We ran r2SCAN+U on Ag5Co2F12 [C2/m] and found that its bulk modulus is 54 GPa.